DFT results

PBEsol run on InSc₂ in No. 194, -0.5% isotropic strain within the (11-20) plane finished: strain normal to the (11-20) plane = 0.353 %
PBEsol run on Zn₂CdS₂Te in No. 156, -0.5% isotropic strain within the (11-20) plane finished: strain normal to the (11-20) plane = 0.521 %
PBEsol run on InScYN₃ in No. 156, -0.8% isotropic strain within the (11-20) plane finished: strain normal to the (11-20) plane = 0.486 %
PBE run on CrLaGe₃ in No. 194, +1.5% isotropic strain within the (11-20) plane finished: strain normal to the (11-20) plane = -0.745 %
PBE run on PbMgSSe in No. 160, -1.6% isotropic strain within the (11-20) plane finished: strain normal to the (11-20) plane = 1.417 %
PBEsol run on NiRuGe₄ in No. 166, +1% isotropic strain within the (11-20) plane finished: strain normal to the (11-20) plane = -1.407 %
r2SCAN run on tantalum phosphide in No. 187, -1.5% isotropic strain within the (11-20) plane finished: strain normal to the (11-20) plane = 1.391 %
PBE run on alpha-silicon nitride, +0.8% isotropic strain within the (11-20) plane finished: strain normal to the (11-20) plane = -0.556 %